| Crystal | Symmetry | Functional | Result |
|---|---|---|---|
| CsCuF6 | R-3 | DFT-r2SCAN | volume per atom 16 A^3/atom |
| NiMn7O12 | C2/c | r²SCAN+U | calculated density 5.08 g/cm³; formation energy with respect to competing phases 1 meV/atom |